- heavily titanium-doped 3C-SiC (F-43m, doping concentration 1.5×10²¹ cm⁻³, 3.12% C-site substitution), periodic impurity array (q = 0), undoped r2SCAN latt. params., site sym. 3m, w/o SOC: r2SCAN meta-GGA (remark: not checked against measurements) calculated mean energy of the Ti d level in the gap (above the valence band edge) 1.41 eV, calculated bottom of the Ti d level in the gap (above the valence band edge) 1.02 eV, calculated top of the Ti d level in the gap (above the valence band edge) 2.00 eV, filling of the Ti d level in the gap 100 %, share on Ti of the Ti d level in the gap 44 %